| formula | space group | case | theory | result |
|---|---|---|---|---|
| AgHfS4Sc | Imma | under uniaxial strain of -2% in the [010] direction | PET-OMAD-S (machine-learned potential) | cell volume per atom 21.0 Å³ per atom |
| GeHfO3 | R3m | - | GW (G0W0 from HSE06) | calculated energy gap 5.52 eV |